Calculated properties

Crystal	Space group	System	Functional	Remark	Substitution energy [eV]
Heusler AlNi2V	-	copper substitutional on nickel, site fraction 1/16	SevenNet-l3i5 (machine-learned potential)	-	0.4
cubic AuInLaSr	F-43m	lutetium substitutional on lanthanum, site fraction 1/8	WC	doubtful: it includes the strain energy of another functional's geometry	0.1
tetragonal Si5Sn3	P-4m2	gallium substitutional on tin (site 2 of 2), site fraction 1/12	GGA-PBEsol	-	0.0
monoclinic CuMgPd2	C2/m	zinc substitutional on copper, site fraction 1/8	LDA	doubtful: it includes the strain energy of another functional's geometry	-0.9
γ-trititanium pentaoxide	-	phosphorus substitutional on oxygen (site 1 of 3), site fraction 1/20	HSE06	-	5.9
tetragonal GaMgPt5	P4/mmm	indium substitutional on gallium, site fraction 1/4	GGA-PBEsol	-	1.0
rhombohedral CrMn3Mo2	R-3m	nickel substitutional on chromium, site fraction 1/4	MACE-MPA-0 (machine-learned potential)	-	-0.1
tetragonal AgCuHgS4Si	I-4	chlorine substitutional on sulfur, site fraction 1/16	HSE06	doubtful: it includes the strain energy of another functional's geometry	0.7
monoclinic SnTe2Y3	C2/c	selenium substitutional on tellurium (site 2 of 2), site fraction 1/12	GGA-PBEsol	-	-0.7
monoclinic F6MgMo	C2/m	oxygen substitutional on fluorine (site 1 of 2), site fraction 1/24	r2SCAN+rVV10	-	0.5
orthorhombic Al3Ba2Ge4Mg	C222	cadmium substitutional on aluminum (5-fold site), site fraction 1/9	PET-OMAD-S (machine-learned potential)	-	0.1
monoclinic AgBiSn2	P2_1/m	antimony substitutional on tin, site fraction 1/12	PET-OMat-S (machine-learned potential)	-	0.1
cubic NZn3Zr3	Fd-3m	gallium substitutional on zinc (12-fold site), site fraction 1/12	rVV10	doubtful: it includes the strain energy of another functional's geometry	-0.3
Cd5S3Se2	Cm	P substituting for S (site 1 of 2), 1 in 9	GGA-PBEsol	-	2.2
orthorhombic In3Ir2TiZr2	Amm2	tantalum substitutional on zirconium, site fraction 1/6	r2SCAN+D3(BJ)	doubtful	1.3
tetragonal AsAuPd5	P4/mmm	platinum substitutional on palladium (11-fold site), site fraction 1/20	r2SCAN+SOC	doubtful: it includes the strain energy of another functional's geometry	0.3
hexagonal Au6Ga4Sr	P-6m2	cadmium substitutional on gallium (9-fold site), site fraction 1/12	HSE06	-	0.3
trigonal Mg3S8Zn5	P3m1	phosphorus substitutional on sulfur (site 5 of 8), site fraction 1/24	HSE06	doubtful: it includes the strain energy of another functional's geometry	3.8
Au	Fm-3m	Sc substituting for Au, 1 in 27	rev-vdW-DF2	doubtful: it includes the strain energy of another functional's geometry	-2.4
monoclinic C3Ge2Si3	Pm	boron substitutional on carbon (site 1 of 3), site fraction 1/12	r²SCAN	-	-0.9
chalcopyrite CdSnAs2	I-42d	W substituting for Cd, 1 in 8	r²SCAN	-	2.9
tetragonal Ag4Al3Ca2Zn	P-4m2	lithium substitutional on silver (site 3 of 3), site fraction 1/16	r²SCAN	doubtful: the cells may differ in a second way, such as a distortion that only some of them made, so their differences needn't come from the stated change	0.5
C11b AlCr2	-	copper substitutional on chromium, site fraction 1/18	PET-OMat-S (machine-learned potential)	-	0.7
monoclinic Cu6GeZn5	P2/m	cobalt substitutional on copper (next to 4 Cu, 2 Ge and 6 Zn), site fraction 1/12	BEEF-vdW	doubtful: the cells may differ in a second way, such as a distortion that only some of them made, so their differences needn't come from the stated change	0.1